Calculated properties

With PBEsol on r2SCAN geometries, we obtain for an interstitial Ti solute atom in hydrogenated amorphous silicon carbonitride SiCN:H (21% H) (charge 0, mean over cells' lowest sites) (remark: not checked against measurements; the glass is a bond-switching model; the guest binds to a flaw of the glass in some cells) an insertion energy relative to bulk Ti of -2.03 eV and a dissolution energy with respect to a free Ti atom of -7.86 eV.